Crystal	Symmetry	experimental value	Method	Remark	Calculated E_g^dir [eV]
ZnSn2O3	P4mm	-	rev-vdW-DF2	-	1.558
MgGa2SSe3	P1	-	r²SCANh	-	3.166
famatinite (Cu3SbS4)	-	band gap = 0.74 eV (famatinite, 298 K)	HSE06 hybrid DFT	doubtful	0.476
C14H18Br2N2Pd	P-1	-	HSE06+D3(BJ)	-	3.762